DFT results

According to PBEsol, NbTaMo2 in I4/mmm (under -3% of biaxial strain in the (001) plane) has an electronic density of states near the Fermi level (within about 0.4 eV) of 0.625 states/eV per atom.

At the WC level, bcc tantalum shows an electronic density of states near the Fermi level (within about 0.4 eV) of 1.262 states/eV per atom.